MACE-MPA-0 (machine-learned potential) predicts that spinel tritin tetranitride in Fd-3m, cubic has an E − E(P63/m) of -117.0 meV/atom. AM05 gives beta-trisilicon tetranitride in P6_3/m, hexagonal (started as P63) an E − E(P63/m) of 0.00 meV/atom. PET-MAD-S 1.6 (machine-learned potential) gives Sn3As4 in Fd-3m, cubic an E − E(P63/m) of -38.89 meV/atom. revTPSS gives Ge3N4 in I-43d (remark: doubtful: it includes the strain energy of another functional's geometry) an E − E(P63/m) of 40.80 meV/atom.